gas-phase dissociative electron attachment e⁻ + ZnMe2(thf) → ZnMe(thf) + CH3⁻, thf: tetrahydrofuran by B2GP-PLYP-D3(BJ)//ωB97X-D3(BJ) (remark: not checked against measurements) -> thermochemical onset at 0 K 3.18 eV
gas-phase reaction YCp3(CO) → YCp3 + CO by a collision-limit estimate on ωB97M(2)//PBE0-D3(BJ) (remark: not checked against measurements; at the collision or kT/h limit) -> upper-bound log10 k(p→∞) at 300 °C, with k in s⁻¹ 13.1, upper-bound log10 k(p→∞) at 400 °C, with k in s⁻¹ 13.1
4H-SiC (space group P63mc), interstitial O, 4H polytype, charge -2, no free-carrier scattering, 1e20 defects/cm³ by PBEsol (partly with r²SCAN force constants) + T-matrix and Boltzmann transport (remark: the same calculation in r2SCAN missed its lab check on dopants that give free carriers; the defect's scattering is probably a little low) -> average phonon-defect relaxation rate 1/τ at 2 THz, force-constant change only 0.23 ns⁻¹, average phonon-defect relaxation rate 1/τ at 3 THz, force-constant change only 1.1 ns⁻¹, average phonon-defect relaxation rate 1/τ at 4 THz, force-constant change only 3.4 ns⁻¹, average phonon-defect relaxation rate 1/τ at 6 THz, force-constant change only 16 ns⁻¹, average phonon-defect relaxation rate 1/τ at 8 THz, force-constant change only 64 ns⁻¹, average phonon-defect relaxation rate 1/τ at 12 THz, force-constant change only 48 ns⁻¹
wz-AlN:Zn,Zr with 16.7% Zn and 16.7% Zr as percentages of all cation sites, (0001) film, +2% epitaxial strain, one Al$_{32}$Zn$_{8}$Zr$_{8}$N$_{48}$ SQS supercell by r²SCAN+rVV10 (remark: not checked against measurements) -> basal-plane static dielectric constant at fixed strain 10.42, static relative permittivity ε$_{r}$ along c at constant strain 15.00
an isolated pair of neutral Ag and Sn atoms, lowest electronic state found, spin-unrestricted by scalar-relativistic r²SCAN (remark: spin-contaminated, so the true ground state's may differ) -> net number of unpaired electrons at 0.5 Å 1
CuAl2 (space group I4/mcm), Cu on Al's site by PBEsol + dilute-defect thermodynamics (remark: not checked against measurements) -> low-temperature effective formation energy at exact stoichiometry 0.67 eV
an extra Co atom in organosilicate glass (SiCOH) with one methyl group to each Si, charge +2, Fermi level at mid-gap, mean over cells' lowest sites by PBEsol on r²SCAN geometries (remark: not checked against measurements; the glass is a bond-switching model) -> insertion energy relative to bulk Co 5.78 eV, solution energy relative to a free cobalt atom -0.04 eV
cubic Al$_{2}$Sc (space group Fd$\bar{3}$m), O$_\text{i}$ center by r²SCAN (remark: not checked against measurements) -> E$_{f}$ − E$_{f}$,min for O sites, Al-rich limit bounded by zero native defect formation energy 0.00 eV, E$_{f}$ − E$_{f}$,min for O sites, Sc-rich limit bounded by zero native defect formation energy 0.00 eV, defect formation energy relative to the lowest-energy O site, with chemical potentials halfway between their extremes 0.00 eV
α-cristobalite SiO2(101) with 4.9 single silanols per nm², Ga atom (in CH4GaO; bonded to O and C, and to 2 O of the surface) of the adsorbed product of the step O-GaMe2* + H2O → O-GaMe(OH)* + CH4 (earlier: GaMe3 binds at O-H and loses Me as CH4), coverage 0.61 per nm² by HSE06 ΔSCF on r²SCAN+rVV10 geometries (remark: not checked against measurements; the product may have lower forms) -> Ga 2p3/2 binding energy shift relative to Ga bonded to 3 C in gas-phase trimethylgallium 0.57 eV
the reaction HCl* + O* → OH* + Cl* on Mo/Si-terminated tetragonal MoSi2(110) by harmonic transition-state theory on RPBE//rev-vdW-DF2 (remark: the saddle has no imaginary mode on a rigid slab) -> log10 of the site-normalized forward rate constant in s⁻¹ at unit coverages, 200 °C 9.3, log10 of the site-normalized forward rate constant in s⁻¹ at unit coverages, 300 °C 9.7, log10 of the site-normalized forward rate constant in s⁻¹ at unit coverages, 400 °C 10.1, log10 of the reverse rate constant in s⁻¹ at 300 °C, per site at unit coverages 4.1
c-In$_{2}$O$_{3}$, Zn$_\text{In}$ center, charge 0, spin 1/2, on the In site with 6 O at a mean 2.19 Å, about C2 symmetry, nucleus: In with 6 O at 2.12 to 2.42 Å, 2.42 Å from the atom with the most spin, mean of 2 alike by DD-PBE0 on HSE06 geometries (remark: a lower, rearranged state exists) -> quadrupolar coupling constant C$_{Q}$ of ¹¹⁵In -108 MHz, spin density integrated over the atom's Voronoi cell -0.003 electrons
Si* on Si-terminated TaSi$_{2}$(10$\bar{1}$2), lateral cell area: 1.53 nm² by rev-vdW-DF2 (remark: not checked against measurements) -> average formation energy per adsorbate at a coverage of 0.7 nm⁻², relative to gas-phase SiH$_{4}$ and H$_{2}$ -0.34 eV, average formation energy per adsorbate at a coverage of 3.9 nm⁻², relative to gas-phase SiH$_{4}$ and H$_{2}$ -0.45 eV, average formation energy per adsorbate at a coverage of 5.9 nm⁻², relative to gas-phase SiH$_{4}$ and H$_{2}$ -0.38 eV, average formation energy per adsorbate at a coverage of 7.9 nm⁻², relative to gas-phase SiH$_{4}$ and H$_{2}$ -0.32 eV, average formation energy per adsorbate at a coverage of 13.8 nm⁻², relative to gas-phase SiH$_{4}$ and H$_{2}$ -0.15 eV
FeCl2(10-14), 1.50 nm² cell by HSE06-D3(BJ)//r²SCAN+rVV10 -> E$_{VBM}$ − E$_{vac}$ of the slab -7.01 eV, conduction band edge position of the slab vs. vacuum -3.72 eV
NO on the pristine bixbyite Y$_{2}$O$_{3}$ (111) surface, not dissociated, surface concentration 0.52E14 cm-2 by rev-vdW-DF2//r²SCAN+rVV10 (remark: not checked against measurements) -> adsorption energy, negative when adsorption is favourable -0.61 eV
clean TiN(100), reaction [C5H9O2]* + MoO2Cl2 → Cl* + [C5H9O2]MoO2Cl* at a full inhibitor layer of pivalic acid (bound by tBuCOOH → C5H9O2* + ½ H2; 3.9 per nm²), slab cell with a surface area of 1.78 nm² by r²SCAN+rVV10 (remark: not checked against measurements; from a constrained structure, not a true saddle; its electronic state is in doubt; the reference layer relaxed to a lower form) -> energy of the transition state with respect to the separated reactants 2.45 eV
perovskite CaTiO3, (001) film clamped to the lattice of SrRuO3, space group Pmn21, pseudocubic axes a ≤ b, single domain at 0 K and fixed strain by LDA (remark: the same calculation in r2SCAN+rVV10 missed its lab check; the cell is polar, so this may be a frozen ferroelectric's response; r2SCAN+rVV10 overestimates undoped CaTiO3's permittivity) -> out-of-plane dielectric constant between fields of ±1 MV/cm 59.9, induced out-of-plane polarisation at a field of 1 MV/cm 5.21 μC cm⁻², out-of-plane W$_{st}$ at 1 MV/cm 2.58 J/cm³